CoAgSn2 (Pmn2_1, no. 31) / DFT-PBEsol / ρ: 9.117 g/cm³ / average nearest-neighbour interatomic distance: 2.594 Å / a-axis lattice constant: 3.876 Å / length of lattice vector b: 6.241 Å / cell parameter along the c axis: 6.087 Å / mean distance between the tin site and the 8 closest atoms: 2.851 Å
TiTaNb2N4 (P3m1, no. 156), (0001) in-plane biaxial strain of +1.5% / r2SCAN+D3(BJ) / volume per atom: 10 Å3/atom
Ge3C (Pmn2_1, no. 31) / GFN1-xTB (tight binding) / lowest zone-centre optic mode frequency (negative when imaginary): 51.79 cm⁻¹
wurtzite magnesium telluride (P6_3mc, no. 186), external pressure of 3 GPa / DFT-PBE / theoretical bandgap: 2.7 eV [lab value: MgTe (β, wurtzite, P63mc) at ambient pressure: band gap = 3.49 eV (direct)]